First-principles data

MoGaAs (No. 107), +0.8% biaxial strain in the (110) plane by PET-OMAD-S (machine-learned potential) → strain energy per atom 2.192 meV/atom, mean in-plane stress (negative in compression) 2.920 GPa
KLaTi<sub>2</sub>O<sub>6</sub> (No. 38), +2% uniaxial strain along [100] by DFT-PBEsol → strain energy per atom 3.677 meV/atom, applied uniaxial stress (σ > 0 for tension) 5.053 GPa
La<sub>2</sub>LuAlO<sub>6</sub> (No. 12), -0.8% uniaxial strain along [001] by MACE-MPA-0+D3(BJ) (machine-learned potential) → strain energy per atom 0.668 meV/atom, applied uniaxial stress (σ > 0 for tension) -2.129 GPa
ordered As<sub>2</sub>Se<sub>1.5</sub>S<sub>1.5</sub>, isolated sheet, +4% uniaxial strain along a shortest lattice vector by MACE-MPA-0 (machine-learned potential) → strain energy per atom 1.478 meV/atom, in-plane uniaxial stress (+ tensile, − compressive) 0.222 N/m